## Hg₂MgPbTe₄ (I4̄2m, no. 121)
PET-MAD-S 1.6+D3(BJ) (machine-learned potential) results
polycrystalline shear modulus in the Voigt-Reuss-Hill approximation: 3.83 GPa
Young's modulus (Voigt–Reuss–Hill average): 11.09 GPa
elastic constant C11: 44.34 GPa
elastic constant C12: 33.69 GPa
elastic constant C13: 33.51 GPa
elastic constant C33: 36.66 GPa

## Ni2VTaO6 (R3)
SevenNet-l3i5 (machine-learned potential) results
polycrystalline shear modulus in the Voigt-Reuss-Hill approximation: 58.93 GPa
Young's modulus (Voigt–Reuss–Hill average): 159.4 GPa
elastic constant C11: 265.0 GPa
elastic constant C12: 152.2 GPa
elastic constant C13: 137.2 GPa
elastic constant C33: 245.5 GPa

## In₃O₆Sn₂Ti (C2/m, no. 12)
hybrid DFT (HSE06) results
density of electronic states g(E) within roughly 0.4 eV on either side of the Fermi level: 0.098 states/eV per atom

## Co₄Fe₃Pd (P6̄m2, no. 187)
DFT-PBEsol results
formation enthalpy: 0.10 eV per atom